Simulation summary

crystal; case; functional; remark; ⁹¹Zr dipolar hyperfine term T (A∥ = a_iso + 2T) [MHz]
m-zirconium dioxide; point defect Se_O, charge -1, spin 1/2, on the O site with 3 Zr at a mean 2.09 Å, about C1 symmetry, nucleus: Zr with 7 O at 2.06 to 2.29 Å, 3.13 Å from the atom with the most spin; hybrid DFT (HSE06); "hardly checked against measurements for such a metal; the orbital term is left out, and may be large; the isotropic part lacks core polarization"; -6.47